According to DFT-r2SCAN, eulytite-type bismuth germanate (remark: signs depend on the cell's orientation) has an ionic contribution to the Pockels coefficient r41 of -0.52 pm/V.

At the r²SCAN and r²SCAN+rVV10 level, monoclinic potassium tetrabromozincate [#4] (remark: signs depend on the cell's orientation) shows an ionic contribution to the Pockels coefficient r32 of -2.57 pm/V, an ionic contribution to the Pockels coefficient r52 of 1.00 pm/V, an ionic contribution to the Pockels coefficient r22 of 0.00 pm/V, an ionic contribution to the Pockels coefficient r43 of -0.31 pm/V, an ionic contribution to the Pockels coefficient r12 of -0.10 pm/V and an ionic contribution to the Pockels coefficient r63 of 0.14 pm/V.

At the r²SCAN and r²SCAN+rVV10 level, tetragonal AlInAg₂Se₄ [#82] (remark: signs depend on the cell's orientation) shows an ionic contribution to the Pockels coefficient r41 of -1.37 pm/V, an ionic contribution to the Pockels coefficient r63 of -1.08 pm/V, an ionic contribution to the Pockels coefficient r51 of -0.03 pm/V and an ionic contribution to the Pockels coefficient r13 of -0.09 pm/V.

At the DFT-r2SCAN level, tetragonal AlMnSi [#107] (remark: signs depend on the cell's orientation) shows an ionic contribution to the Pockels coefficient r33 of -0.47 pm/V, an ionic contribution to the Pockels coefficient r51 of 0.10 pm/V and an ionic contribution to the Pockels coefficient r13 of -0.04 pm/V.